HSE predicts that Sr on Hf's site next to interstitial H in HfO2 in Pca21 (charge 0, spin 1/2, about C1 symmetry, nucleus: Hf with 7 O at 2.01 to 2.32 Å, 2.09 Å from the atom with the most spin) (remark: this charge is never the stable one; the electron may be partly the host's own; the isotropic part lacks core polarization) has an isotropic ¹⁷⁷Hf hyperfine coupling a of -24.6 MHz and an axial ¹⁷⁷Hf hyperfine coupling b (A∥ = a + 2b) of -0.95 MHz.
r2SCAN on HSE06 geometries predicts that Al substituting for Hf complexed with Ti substituting for Hf (Al_Hf–Ti_Hf) in ordered Hf₀.₅Zr₀.₅O₂ in #7 (polar orthorhombic phase, Hf and Zr in alternate (001) planes, charge 0, spin 1/2, about C1 symmetry, nucleus: Hf with 7 O at 2.05 to 2.30 Å, 3.61 Å from the atom with the most spin) (remark: a lower, rearranged state exists; the isotropic part lacks core polarization) has an isotropic ¹⁷⁷Hf hyperfine coupling a of -9.00 MHz and an axial ¹⁷⁷Hf hyperfine coupling b (A∥ = a + 2b) of 0.39 MHz.
PBEsol on HSE06 geometries predicts that La substituting for Hf complexed with Ti substituting for Hf (La_Hf–Ti_Hf) in zircon-type hafnium orthosilicate (charge +1, spin 1, about C1 symmetry, nucleus: Hf with 8 O at 2.04 to 2.29 Å, 8.56 Å from the atom with the most spin) (remark: the isotropic part lacks core polarization) has an isotropic ¹⁷⁷Hf hyperfine coupling a of -6.25 MHz and an axial ¹⁷⁷Hf hyperfine coupling b (A∥ = a + 2b) of -0.21 MHz.